According to PBEsol0, InAgTe2 (space group I-42d, no. 122) has a calculated smallest valence-to-conduction band gap at the same k-point of 1.423 eV. When it is measured, the smallest direct gap is 1.12 eV (300 K, absorption).